Computed values

Calculations on holes in Ba$_2$SiTe$_4$ (P2$_1$/m) with HSE06 + spin-orbit coupling yield a S at carrier concentration 1e+18 cm⁻³ and T = 300 K of 432 uV/K, a S at carrier concentration 1e+19 cm⁻³ and T = 300 K of 242 uV/K, a S at carrier concentration 1e+20 cm⁻³ and T = 300 K of 98 uV/K and a S at carrier concentration 1e+21 cm⁻³ and T = 300 K of 20 uV/K.
Calculations on Ta$_2$NiMg$_2$O$_8$ (C2/c) (at 600 K) with r²SCAN+U yield a cubic anharmonic force as a percentage of the harmonic force at classical thermal displacements of 21, a 4ph percentage of the scattering rate of heat-carrying modes of 9 and a coherence contribution to lattice thermal conductivity in percent of 26.
With DFT (r2SCAN), we obtain for Al$_4$SrSb$_2$O$_{12}$ (I4/m) (at 600 K) a cutoff frequency for 50% of the phonon heat transport of 83 cm^-1 and a cutoff frequency for 90% of the phonon heat transport of 357 cm^-1.
With r²SCAN + spin-orbit coupling, we obtain for SnPtS (Pca2$_1$) (remark: The undoped crystal's own electrons and holes change the coefficient by 10 μV/K or more up to 10¹⁹ per cm³ at 900 K, and the second set's often at heavier doping and lower temperature too. Those values hang on the gap, and on giving electrons and holes the same relaxation time. r2SCAN usually makes a gap too narrow. HSE06 gives these bands a gap of 1.03 eV) an a-axis electrical conductivity per relaxation time σ/τ of the undoped material at 600 K of 0.0053 ×10¹⁸ per Ω m s, an a-axis electrical conductivity per relaxation time σ/τ of the undoped material at 900 K of 0.12 ×10¹⁸ per Ω m s, an intrinsic electrical conductivity in the b direction divided by the relaxation time at 600 K of 0.0068 ×10¹⁸ per Ω m s, an intrinsic electrical conductivity in the b direction divided by the relaxation time at 900 K of 0.16 ×10¹⁸ per Ω m s, an intrinsic c-axis conductivity per unit relaxation time (σ$_c$/τ) at T = 600 K of 0.0067 ×10¹⁸ per Ω m s and an intrinsic c-axis conductivity per unit relaxation time (σ$_c$/τ) at T = 900 K of 0.15 ×10¹⁸ per Ω m s.
Calculations on NiCO3 (R-3c) (at 300 K) with r²SCAN+U yield an a-axis κ$_{ph}$ within one 100 nm crystallite of 10 W/(m·K), a grain-interior phonon thermal conductivity parallel to b at 100 nm grain size of 10 W/(m·K) and a phonon thermal conductivity in the c direction inside one 100 nm grain of 9.8 W/(m·K).
With r²SCAN + spin-orbit coupling, we obtain for holes in HoPtSb (F-43m) (remark: The undoped crystal's own electrons and holes change the coefficient by 10 μV/K or more up to 10¹⁹ per cm³ at 600 K and up to 10¹⁹ at 900 K, and the second set's often at heavier doping and lower temperature too. Those values hang on the gap, and on giving electrons and holes the same relaxation time. In the DFT code and without spin-orbit coupling, HSE06 gives these bands a gap of 0.74 eV) a highest power factor normalised by the relaxation time at 600 K with a Seebeck coefficient of magnitude no less than 100 microvolts per K of 11 ×10¹⁰ W/(m K² s) and a highest power factor normalised by the relaxation time at 900 K with a Seebeck coefficient of magnitude no less than 100 microvolts per K of 22 ×10¹⁰ W/(m K² s).
With r²SCAN+U, we obtain for BaMnF5 (P212121) a Ba RMS displacement per axis at 0 K of 0.040 Å, a Mn RMS displacement per axis at 0 K of 0.042 Å and a F RMS displacement per axis at 0 K of 0.067 Å.
With DFT (r2SCAN), we obtain for Tb3ReO7 (Amm2) a root mean square displacement (RMSD) of O along the crystallographic a axis at 298 K of 0.077 Å, a u$_{rms}$(O) along b at 298 K of 0.086 Å and a r.m.s. amplitude of thermal vibration of O along the c-axis at T = 298 K of 0.104 Å.
Calculations on SrV2O6 (C2/m) with DFT (r2SCAN) (remark: has imaginary modes; without LO-TO splitting) yield a highest phonon wavenumber at q = 0 (without LO–TO splitting) of 1002 cm^-1.
Calculations on Sc$_5$As$_4$S (Immm) with DFT (r2SCAN) yield a mean atomic volume of 20.0 A^3/atom.
Calculations on InCuPt$_2$ (P4/mmm) with DFT (r2SCAN) yield an electron-phonon coupling strength of 0.16, a relative contribution of the three lowest phonon branches to λ of 48 %, a T$_c$ of 0.00 K, an anisotropic superconducting transition temperature of 0.00 K, an electronic specific heat coefficient γ including electron-phonon enhancement of 2.8 mJ/(K² mol of formula units) and a spin-summed density of states at the Fermi energy of 0.25 per eV per atom.
With DFT (r2SCAN), we obtain for double perovskite TiZnGd$_2$O$_6$ (at 600 K) a cutoff frequency for 50% of the phonon heat transport of 52 cm^-1 and a cutoff frequency for 90% of the phonon heat transport of 198 cm^-1.